crystal	case	functional	remark	E$_{bind}$ to an adjacent Ta vacancy (> 0 for attraction) [eV]	activation energy of the vacancy hop relative to that of Ta itself (difference in barriers minus vacancy binding) [eV]
Ru on Ta's site in amorphous TaN	mean over sites	r2SCAN meta-GGA	not checked against measurements; a learned potential made the glass; some hops differ from the host atom's; some hops don't start from their lowest state; sites were chosen for an easy hop of the host's atom	-0.19	-1.06